Computed values

GaAlSb2 [P-4m2], K interstitial (K_i), an ordered alloy | DD-RSH-CAM | nearest-neighbor K-Ga distance (charge state +1) 2.86 Å